Simulation summary

one Ti atom on defect-free freestanding single-layer 1H-MoSe2 / rev-vdW-DF2 on r2SCAN+rVV10 geometries (remark: not checked against measurements; a trap on the path costs more to leave; assumes that the spin changes freely) / activation energy for penetration of the sheet from the site where it lands 0.50 eV
reaction N(CH3)2* + HI* → HN(CH3)2* + I* on Mo(110) / r2SCAN+rVV10//rev-vdW-DF2 (remark: not checked against measurements) / reaction energy for separately adsorbed reactants and products -1.84 eV